Calculated properties

Y4Pd3Ga16 [P4/mmm], (001) surface / PBEsol / surface energy γ 1.09 J m-2
Zn2GeSe4 [I-4] / r²SCAN+rVV10 / calculated smallest valence-to-conduction band separation at the same k-point 1.50 eV